[PBE0-D3(BJ)/SMD//B3LYP-D4] the aqueous cleavage of the Al-O bond of [Al(OH)3-OSi(OH)3]⁻ (a cluster model of a silicate of Al) by HCl, 3 further explicit waters, etchant at 1 mol/L, its parts already together, a path on which the metal first binds the new group (remark: this method missed its lab check; the metal has fewer neighbors than in many solids, so may react far more easily than its film; the metal may hold too few waters; ωB97M-V's barriers on metals are below measured ones; forms with a further bridge, which can be much lower, were left out): Gibbs energy barrier at 25 °C (largest rise from the reactants or any minimum reached first) = 54.4 kJ/mol, log10 of the Eyring rate per bond in s⁻¹ (25 °C, 1 mol/L of preassociated etchant) = 3.3